[HSE06-D3(BJ)//r2SCAN+rVV10] hydroxylated m-ZrO2(-111), bridging OH coverage 4.5 nm⁻², reaction O-[C5H13O2Si]* + MoO2Cl2 → O-MoOCl2(O[C5H13O2Si])* at a full inhibitor layer of trimethoxy(propyl)silane (bound by Si(nPr)(OMe)3 + H* → SiC5H13O2* + CH4O; 2.3 per nm²), 1.33 nm² supercell (remark: not checked against measurements; from a constrained structure, not a true saddle; the true top may be higher): transition-state energy (relative to the separated reactants) = 0.31 eV, activation barrier (from the adsorbed state) = 0.80 eV
[ωB97M-V//ωB97X-D3(BJ)] gas-phase dissociation YH(vinyl)2⁻ → Y(vinyl)2⁻ + H (remark: not checked against measurements): dissociation energy at 0 K = 2.88 eV
[RPBE//r2SCAN+rVV10] clean ruthenium (0001) surface, reaction C6H17N2Si* + H2O → SiMe2(NMe2)2 + OH* at a full inhibitor layer of bis(dimethylamino)dimethylsilane (bound by SiMe2(NMe2)2 → SiC6H17N2* + ½ H2; 1.9 per nm²), 1.57 nm² supercell (remark: r2SCAN+rVV10 missed its lab check on layers' densities and losses; the reference surface relaxed to a lower form): activation barrier (from the adsorbed state) = 0.91 eV, transition-state energy (relative to the separated reactants) = 1.15 eV, reaction energy (from the separated reactants to the adsorbed products) = 0.37 eV, reaction energy (from the separated reactants to the separated products) = -1.75 eV, desorption energy of the gaseous product = -2.12 eV
[RPBE//rev-vdW-DF2] surface reaction SiF4* → SiF3* + F* on the Ni-terminated δ-Ni2Si(100) surface (axes b < a < c): energy of the transition state relative to the gas-phase reactant = 1.24 eV
[PBE0-D3(BJ)//ωB97X-D3(BJ)] the gas-phase dissociative ionization e⁻ + SiF(SH) → SiF⁺ + SH + 2 e⁻ (remark: not checked against measurements): thermochemical threshold energy at 0 K = 11.25 eV
[HISS] H interstitial in an amorphous In-Zn mixed oxide (In:Zn = 5:1 by moles of metal), 174-atom supercell, sample 7 (remark: a learned potential made the glass; the activation energy is too high, to judge by measurements): long-range migration barrier from the deepest site (charge +1) = 1.43 eV
[HSE06-D3//r2SCAN+rVV10] H2O adsorbed on Si0.5Ge0.5(100)-(2×1), with one Cl on each dimer atom, coverage 0.82 per nm², intact (remark: not checked against measurements; one random arrangement of the alloy): adsorption energy (negative if bound) = -0.45 eV
[ωB97M-V//PBE0-D3(BJ)] gaseous Fe(chd)(CO)3, chd: 1,3-cyclohexadiene: ground-state spin multiplicity = 1
[ωB97M-V/C-PCM//B3LYP-D4] reaction Si(OSiH3)F2-OSiH3 + HO2⁻ (aq, Si-O cleavage, anion O-O bond kept, SiO2 cluster model), microsolvated by 3 extra waters, 1 mol/L etchant, associative route (remark: this method missed its lab check): Gibbs energy barrier at 25 °C (largest rise from the reactants or any minimum reached first, even off the path) = 77.4 kJ/mol, log10 of the Eyring rate per bond in s⁻¹ (25 °C, 1 mol/L of etchant) = -0.8
[ωB97M-V//ωB97X-D3(BJ)] gas-phase dissociative electron attachment e⁻ + Te(SiMe3) → Te⁻ + SiMe3 (remark: not checked against measurements): thermochemical threshold energy at 0 K = 1.06 eV
[r2SCAN+rVV10] short-circuited CoAl(001)/wz-AlN(0001)/CoAl(001) heterostructure with each electrode terminated by its Al plane, 8-cation-plane slab, CoAl in the CsCl structure epitaxially strained to the slab, atomically abrupt contacts, no domain walls (remark: not checked against measurements): out-of-plane polarization in the film's middle as a share of the bulk's = 102 %
[RPBE on r2SCAN geometries] TiN in Fm-3m, interstitial Ni (remark: not checked against measurements): solution energy (against bulk Ni) = 5.89 eV
[r2SCAN-D4/SMD//B3LYP-D4] wet-etch step in which aqueous OH⁻ breaks the Si-O bond of the SiO2 cluster model Si(OH)2F-OSi(OH)3, 2 additional explicit waters, etchant concentration 1 mol/L, associative mechanism, alternative to the lowest-energy path located (remark: this method missed its lab check): Gibbs energy barrier at 25 °C (largest rise from the reactants or any minimum reached first) = 42.5 kJ/mol
[PBEsol ΔSCF on r2SCAN+rVV10 geometries] bare CoSi2(111), ending in a Si-Co-Si trilayer, I atom (bonded to Si) of intact adsorbed SiH2I2, coverage 0.91 per nm² (remark: its lab check passed, but had no case like this; at best metastable, as a reacted form is lower): core-level I 3d5/2 binding energy (from the Fermi level, calibrated to one measured line) = 620.33 eV
[ωB97M-V//ωB97X-D3(BJ)] gaseous TiHCl2, name: dichlorohydridotitanium (remark: a ground state's spin is unsure): change in the cation's energy on relaxing from the neutral's geometry = -0.51 eV
[optB88-vdW//rev-vdW-DF2] scission of surface-bound CHC into surface-bound CH and a carbon adatom on the Al/Ir termination of IrAl(110) (remark: not checked against measurements): reaction energy (each species adsorbed separately) = 1.03 eV
[transition-state theory with Eckart tunneling on r2SCAN-D4//ωB97X-D3(BJ)] gas-phase silylation Rh(acac)(cod) + SiH4 → Rh(SiH3)(cod) + Hacac, Hacac: acetylacetone (enol), acac: acetylacetonate, cod: 1,5-cyclooctadiene (remark: not checked against measurements): log10 of the rate constant in cm³ molecule⁻¹ s⁻¹ (100 °C, high-pressure limit) = -26.8, log10 of the rate constant in cm³ molecule⁻¹ s⁻¹ (200 °C, high-pressure limit) = -22.7, log10 of the rate constant in cm³ molecule⁻¹ s⁻¹ (300 °C, high-pressure limit) = -20.7, log10 of the rate constant in cm³ molecule⁻¹ s⁻¹ (400 °C, high-pressure limit) = -19.4
[transition-state theory on r2SCAN+rVV10] amorphous Al2O3 surface with an OH density of 7.2 nm⁻², reaction [C2H3O2]* + WCl5 → Cl* + [C2H3O2]WCl4* at a full inhibitor layer of acetic acid (bound by AcOH + OH* → C2H3O2* + H2O; 5.4 per nm²), less one molecule per cell,, 1.11 nm² supercell, gas pressure 10 Pa (remark: not checked against measurements; from a constrained structure, not a true saddle; one patch of a glass that a learned potential made; the product can fall back, so it assumes a further step that takes 1 s; the reference layer relaxed to a lower form; the slab has a lower form; with estimated vibrations): log10 of the net rate per site in s⁻¹, ignoring competing reactions (250 °C) = -11.4, log10 of the net rate per site in s⁻¹, ignoring competing reactions (400 °C) = -11.8, log10 of the net rate per site in s⁻¹, ignoring competing reactions (550 °C) = -12.2
[DFT-r2SCAN] Cu in #225, Ru diffusing by the vacancy mechanism, replacing copper, with a copper-site vacancy as its partner (remark: not checked against measurements): migration barrier (in all three dimensions) = 1.22 eV, top of the highest hop in which the guest moves (above the lowest guest-vacancy pair) = 1.22 eV, solute-vacancy binding energy (positive if they attract) = 0.01 eV
[PBEsol ΔSCF on r2SCAN+rVV10 geometries] Ir(111), with a quarter layer of O in fcc hollows (2×2), C atom (bonded to 3 H and C) of intact adsorbed EtSH, coverage 0.98 per nm² (remark: not checked against measurements; the hole is probably overscreened in this small cell): core-level C 1s binding-energy shift (relative to C bonded to 3 H and C in gaseous EtSH, after adding the adsorbate-free surface's work function) = -0.02 eV
[DFT-PBEsol] RuAl in #221, random substitution of aluminum by ruthenium, 11.8 defects per 100 lattice sites, i.e. 24% of the Al sublattice: shortest distance from Al to the nearest Al = 2.81 Å, shortest distance from Al to the nearest Ru = 2.46 Å, shortest distance from Ru to the nearest Ru = 2.46 Å
[a collision-limit estimate on ωB97M(2)//PBE0-D3(BJ)] gas-phase reaction [Ag(iPr-amd)]2 → 2 Ag(iPr-amd), iPr-amd: N,N'-diisopropylacetamidinato (remark: not checked against measurements): log10 of an upper bound on the high-pressure rate constant in s⁻¹ (200 °C) = -13.5, log10 of an upper bound on the high-pressure rate constant in s⁻¹ (300 °C) = -7.3, log10 of an upper bound on the high-pressure rate constant in s⁻¹ (400 °C) = -3.0
[r2SCAN+rVV10] polar orthorhombic (Pca21) Hf0.5Zr0.5O2 with Ca on 3.12% of the cation sites and compensating vacancies on 1.56% of the O sites, clamped to the polar phase's (001) plane at +3% biaxial strain, in its own lowest orientation, one quasi-random Zr16Hf15CaO63 cell: mean Bader charge of Ca = 1.59 e, mean Bader charge of Hf = 2.73 e, mean Bader charge of Zr = 2.69 e, mean Bader charge of O = -1.36 e
[ωB97M(2)//PBE0-D3(BJ)] the gas-phase reaction Al(MeCp)Cl2 → AlHCl2 + cyclo[C(CH2)CHCHCHCH] (remark: not checked against measurements): reaction enthalpy at 298 K = 204.5 kJ/mol